Formula; Space group; System; Theory; Remark; Result
Pd2 Zn1; Pnma; r2SCAN structure, axes b < a < c; r2SCAN with spin–orbit coupling; -; "ballistic conductance per unit area across the (001) plane 0.442 ×10¹⁵ S/m²; ballistic conductance per unit area across the (100) plane 0.464 ×10¹⁵ S/m²; ballistic conductance per unit area across the (010) plane 0.293 ×10¹⁵ S/m²; ballistic conductance per unit area across the (110) plane 0.397 ×10¹⁵ S/m²; ballistic conductance per unit area across the (101) plane 0.484 ×10¹⁵ S/m²; ballistic conductance per unit area across the (011) plane 0.349 ×10¹⁵ S/m²"
cesium graphite; P6/mmm; r2SCAN structure; DFT-r2SCAN; -; "ballistic conductance per unit area across the (0001) plane 0.0827 ×10¹⁵ S/m²; ballistic conductance per unit area across the (10-10) plane 0.412 ×10¹⁵ S/m²; ballistic conductance per unit area across the (11-20) plane 0.428 ×10¹⁵ S/m²; ballistic conductance per unit area across the (10-11) plane 0.342 ×10¹⁵ S/m²"
Hf1 Os1 Si1; P-62m; -; TASK; "not checked against measurements; the lattice has imaginary phonons at 295 K in one or more functionals"; "ballistic conductance per unit area across the (0001) plane 0.797 ×10¹⁵ S/m²; ballistic conductance per unit area across the (10-10) plane 0.253 ×10¹⁵ S/m²; ballistic conductance per unit area across the (11-20) plane 0.251 ×10¹⁵ S/m²; ballistic conductance per unit area across the (10-11) plane 0.696 ×10¹⁵ S/m²; orientation-averaged ballistic conductance per unit area 0.498 ×10¹⁵ S/m²"
Al3 Ru2; I4/mmm; r2SCAN structure; r2SCAN with spin–orbit coupling; -; "ballistic conductance per unit area across the (001) plane 0.271 ×10¹⁵ S/m²; ballistic conductance per unit area across the (100) plane 0.486 ×10¹⁵ S/m²; ballistic conductance per unit area across the (110) plane 0.507 ×10¹⁵ S/m²; ballistic conductance per unit area across the (101) plane 0.479 ×10¹⁵ S/m²; ballistic conductance per unit area across the (111) plane 0.504 ×10¹⁵ S/m²"